Computed values

TaV2C2 in R-3m was studied in r2SCAN, where its cell parameter a equals 3.023 Å, its unit-cell parameter c equals 21.04 Å, its D_calc equals 9.180 g/cm^3, its mean nearest-neighbor separation equals 2.065 Å, its minimum first-shell distance around V equals 2.026 Å and its d_max from V to its first coordination shell equals 2.026 Å.
trigonal WZrSTe3 in P3m1, no. 156 was studied in rev-vdW-DF2, where its Voigt–Reuss–Hill shear modulus equals 21.16 GPa, its E_VRH equals 52.93 GPa, its C11 equals 90.28 GPa, its C12 equals 28.54 GPa, its C13 equals 16.32 GPa and its C33 equals 42.09 GPa.
TiRhCoGe in R3m (-0.8% biaxial strain in the (0001) plane) was studied in HSE06, where its maximum spin magnetic moment on a single atom equals 1.754 Bohr magnetons.
tetragonal Sr2CaNBi in P4/mmm, no. 123 was studied in SevenNet-0+D3(BJ) (machine-learned potential), where its B0 equals 45 GPa.
rhombohedral CdS in R3m, no. 160 (at a pressure of 3 GPa) was studied in HSE06, where its theoretical E_gap equals 2.3 eV. In the lab, CdS (wurtzite, zincblende) at ambient pressure shows a band gap of 2.42 eV (300 K, direct).
Within r2SCAN, monoclinic CaMg2CdTe3Se in C2/m, no. 12 is found to have a mean atomic volume of 27 Å^3/atom.
hexagonal MoP in P-6m2, no. 187 (-2% biaxial strain parallel to (11-20)) was studied in HSE06, where its DOS within ~0.2 eV of EF equals 0.295 states/eV per atom, its mean Fermi velocity ⟨vF⟩ equals 7.718 10⁵ m/s, its E_strain equals 19.28 meV/atom and its direction-averaged in-plane stress σip (positive for tension) equals -11.05 GPa.
Within rev-vdW-DF2, rhombohedral ZrS2 in R-3m, no. 166 is found to have a Voigt–Reuss–Hill shear modulus of 17.79 GPa, an E_VRH of 45.82 GPa, a C11 of 131.4 GPa, a C12 of 27.14 GPa and a C13 of 10.40 GPa.
Within SG4, triclinic C14H4Se12 in P-1, no. 2 is found to have a theoretical direct band gap of 0.900 eV.
YLuTa2N4O2 in Fmm2 was studied in mBEEF (remark: doubtful: it includes the strain energy of another functional's geometry), where its formation energy per atom equals -2.0 eV/atom.
Within r2SCAN, monoclinic CaNa2I4 in C2/m, no. 12 is found to have a mean atomic volume of 38 Å^3/atom.
Within r2SCAN, Ca2BiInS5 in Cmc21 (at 2 GPa) is found to have a mean atomic volume of 23 Å^3/atom.
triclinic MnGa2S2Se2 in P1, no. 1 was studied in PET-OMat-S (machine-learned potential) (remark: without LO-TO splitting), where its highest Γ-point phonon frequency equals 318 cm-1.
monoclinic Y6ScInN8 in P2/m, no. 10 (ε_[100] = -0.8%, uniaxial) was studied in r2SCAN, where its cell parameter a equals 5.881 Å, its cell parameter along the b axis equals 3.422 Å, its unit-cell parameter c equals 11.26 Å, its D_calc equals 5.991 g/cm^3, its mean nearest-neighbor separation equals 2.386 Å and its minimum first-shell distance around Sc equals 2.332 Å.
cubic K2TaI6 in Fm-3m, no. 225 was studied in MACE-MPA-0 (machine-learned potential), where its mean atomic volume equals 42 Å^3/atom.
Within r2SCAN, rhombohedral LaCuN3 in R-3m, no. 166 is found to have a DOS within ~0.4 eV of EF of 0.687 states/eV per atom.
Within r2SCAN, MgPb3Sn2S6 in P3m1 is found to have a formation energy per atom of -0.7 eV/atom.
trigonal Sn3S4SeTe in P3m1, no. 156 was studied in PBEsol, where its DOS within ~0.2 eV of EF equals 0.187 states/eV per atom.
cubic Ir7Cd in Fm-3m, no. 225 was studied in HSE06, where its polycrystalline longitudinal elastic wave velocity vl equals 5.321 km s⁻¹, its speed of sound (shear waves, polycrystal) equals 3.021 km s⁻¹ and its Debye temperature (elastic) equals 410.3 K.
hexagonal Hf4AuGeC2 in P-6m2, no. 187 (+3% biaxial strain parallel to (0001)) was studied in PET-OMat-S (machine-learned potential), where its E_strain equals 22.87 meV/atom and its direction-averaged in-plane stress σip (positive for tension) equals 7.263 GPa.
orthorhombic YInMn2O7 in Imma, no. 74 was studied in PBEsol, where its B0 equals 213 GPa.
trigonal SnGe8C7 in P3m1, no. 156 was studied in LDA, where its DOS within ~0.4 eV of EF equals 0.206 states/eV per atom.
Within HSE06, tetragonal MoNi3Cu4 in P-4m2, no. 115 (in the unit cell of CoNi3Cu4) is found to have a theoretical E_gap of 0.0 eV.
Within r2SCAN+rVV10, trigonal Hf4SnS4Se6 in P3m1, no. 156 (ε_[1-100] = +3%, uniaxial) is found to have an E_strain of 8.194 meV/atom and a uniaxial stress (tension positive) of 3.637 GPa.
Within PBEsol, monoclinic Pt10CuNi in P2/m, no. 10 is found to have a magnetization M of 0.1 Bohr magnetons per atom.
Within revM11, Y3ScO6 in R3 (+0.8% uniaxial strain along [0001]) is found to have a theoretical E_gap of 11.6 eV.
Within TASK, AsOF in Cc (+1% biaxial strain in the (100) plane) is found to have an electron effective mass of 1.04 m_0.
tetragonal NpIr2Si2 in P4/nmm, no. 129 (ε_[001] = +0.75%, uniaxial) was studied in MS-PBEl (remark: not the ground state), where its DOS within ~0.2 eV of EF equals 1.001 states/eV per atom, its spin polarisation near the Fermi level equals 53.73 %, its maximum spin magnetic moment on a single atom equals 3.423 Bohr magnetons, its E_strain equals 0.598 meV/atom and its uniaxial stress (tension positive) equals 1.591 GPa.
Within r2SCAN+D3(BJ), trigonal AsAl4B3N8 in P3m1, no. 156 is found to have a D_calc of 2.602 g/cm^3, a mean nearest-neighbor separation of 1.706 Å, a cell parameter a of 2.900 Å, a unit-cell parameter c of 28.69 Å and an average distance from the As site to its 3 nearest neighbors of 1.923 Å.
tetragonal SrFeAlSe4 in P4/nbm, no. 125 (at a pressure of 3 GPa) was studied in rSCAN, where its maximum spin magnetic moment on a single atom equals 3.720 Bohr magnetons.
monoclinic VPtS4 in Cm, no. 8 (spin spiral, turn angle 120°) was studied in LDA, where its magnetization M equals 0.0 Bohr magnetons per atom.
Within r2SCAN+SOC, monoclinic BaBi2 in C2/m, no. 12 (remark: doubtful) is found to have a DOS within ~0.2 eV of EF of 0.413 states/eV per atom.